First-principles data

1. low-density a-InGaZnO₄ (ρ = 4.75 g/cm³), Ga atom (with a share of the trapped electrons; neighbours O at 1.77, 1.83 and 1.84 Å; nearest metal Zn at 2.75 Å; 1.71 Å from the defect) at an O vacancy (charge 0; the missing O was bonded to 1 In, 1 Ga and 1 Zn; nearest metals In at 1.6 Å, Ga at 1.7 Å, Zn at 1.8 Å, In at 3.7 Å and Zn at 4.0 Å): r2SCAN (remark: a learned potential made the glass) change in atomic-sphere s occupancy Δns (same atom, with the defect minus without) 0.05